Q: What does r2SCAN+rVV10 with HSE06 band edges give for O on Te's site in RhGeTe3 in R-3?
A: The no. of unpaired electrons for defect charge 0 is 0.00 and the no. of unpaired electrons for defect charge -1 is 1.